At the r2SCAN+rVV10 level, CdLi2Se4Si (Pmn2_1, #31) shows a shear modulus of 15 GPa and a Young's modulus of 40 GPa.

At the r2SCAN level, rutile O2Sn (P4_2/mnm, #136) shows a shear modulus of 99 GPa and a Young's modulus of 256 GPa. As measured, it has a shear modulus of 98 GPa (polycrystal, 293 K) and a Young's modulus of 263 GPa (298 K).